Computed values

Calculations on SrSn$_2$O$_3$ (P2$_1$/m, monoclinic) with PBEsol yield a hole mass (harmonic mean over directions) of 0.821 m_e. Calculations on ZrSeTe (R3m, rhombohedral) (on the lattice of MoSeTe) with WC yield a density of states within about 0.2 eV of the Fermi level of 0.840 states/eV per atom and a mean Fermi velocity of 3.244 10⁵ m/s.